Calculated properties

GGA-PBEsol gives neutral Co_Si (next to 7 Co, 5 Ge and 1 Si) in ordered CoGe₀.₅Si₀.₅ in P2₁, no. 4 (supercell of 32 atoms) (remark: doubtful: the moment doesn't fit the electron count, so bands are partly filled on this k-mesh) a net μ_spin per cell of 4.524 Bohr magnetons and a maximum local spin moment of 1.741 Bohr magnetons.
PBEsol+U predicts that N_O (site 3 of 4) in TiSiO₄ in P2₁, no. 4 (4.17% N doping) has a net μ_spin per cell of 1 Bohr magnetons and a maximum local spin moment of 0.511 Bohr magnetons.
HSE gives F substituting for O (4-fold site) in Sc2O3 in C2/m (1 in 18) (remark: doubtful) a net μ_spin per cell of 0.252 Bohr magnetons and a maximum local spin moment of 0.067 Bohr magnetons.
r2SCAN+D3(BJ) gives In_Zn in ordered ZnSe₀.₂₅S₀.₇₅ in P-43m, no. 215 (site fraction 1/16) a net μ_spin per cell of 0.926 Bohr magnetons and a maximum local spin moment of 0.166 Bohr magnetons.
PW91 predicts that Ga_Zn (site 2 of 4) in ordered Cd₀.₂Zn₀.₈S₀.₈Te₀.₂ in Cm, no. 8 (site fraction 1/12) (remark: doubtful) has a net μ_spin per cell of 0.335 Bohr magnetons and a maximum local spin moment of 0.073 Bohr magnetons.
GGA-PBEsol predicts that neutral Zn_As (next to 3 Cd and 1 Zn) in SrCdZnAs₂ in P3m1, no. 156 (supercell of 45 atoms) (remark: doubtful) has a net μ_spin per cell of 0.500 Bohr magnetons and a maximum local spin moment of 0.040 Bohr magnetons.
LDA gives Hg_Ga (site 2 of 5) in ordered Ga₀.₆₂₅Al₀.₃₇₅N in P3m1, no. 156 (site fraction 1/15) (remark: doubtful) a net μ_spin per cell of 0.000 Bohr magnetons and a maximum local spin moment of 0.000 Bohr magnetons.
PBE+D3(BJ) gives Sr substituting for K in RbKCl2 in P4/mmm (1 in 8) (remark: doubtful: the moment doesn't fit the electron count, so bands are partly filled on this k-mesh) a net μ_spin per cell of 0.673 Bohr magnetons and a maximum local spin moment of 0.011 Bohr magnetons.
SCAN gives Ga_Si in willemite-II Si₃N₄ in I-43d, no. 220 (site fraction 1/12) a net μ_spin per cell of 1 Bohr magnetons and a maximum local spin moment of 0.042 Bohr magnetons.
PBEsol+D3(BJ) gives Si_Sb (site 3 of 4) in a sheet of Sb₆SSe₄Te₄ (5.56% Si doping) (remark: doubtful: the run may have ended in a false, metastable or unconverged electronic or spin state) a net μ_spin per cell of 0.329 Bohr magnetons and a maximum local spin moment of 0.043 Bohr magnetons.
RPBE gives Cd substituting for Ga in Ag2GaAlSe4 in I-4 (1 in 4) (remark: doubtful: the moment doesn't fit the electron count, so bands are partly filled on this k-mesh) a net μ_spin per cell of 0.769 Bohr magnetons and a maximum local spin moment of 0.042 Bohr magnetons.
HSE predicts that N substituting for C (site 1 of 4) in 8H-SiC in P63mc (12.5% N) (remark: doubtful) has a net μ_spin per cell of 0.278 Bohr magnetons and a maximum local spin moment of 0.032 Bohr magnetons.
GGA-PBEsol predicts that F_O in tetragonal HfO₂ (doped with 12.5% fluorine and biaxially strained by -3% in the (001) plane) (remark: doubtful) has a net μ_spin per cell of 0.201 Bohr magnetons and a maximum local spin moment of 0.039 Bohr magnetons.
LDA gives neutral Taᵢ in M'-YTaO₄ (supercell of 24 atoms) (remark: doubtful: the moment doesn't fit the electron count, so bands are partly filled on this k-mesh) a net μ_spin per cell of 0.781 Bohr magnetons and a maximum local spin moment of 0.288 Bohr magnetons.
PBEsol+D3(BJ) gives neutral V_Zn in ordered Zn₂Sn₀.₅Si₀.₅O₄ in I-4, no. 82 (supercell of 28 atoms) a net μ_spin per cell of 2 Bohr magnetons and a maximum local spin moment of 0.310 Bohr magnetons.
LDA gives I_Te (site 1 of 3) in ordered ZrSe₀.₅Te₁.₅ in P3m1, no. 156 (doped with 16.7% iodine and biaxially strained by -0.5% in the (0001) plane) (remark: doubtful) a net μ_spin per cell of 0.269 Bohr magnetons and a maximum local spin moment of 0.103 Bohr magnetons.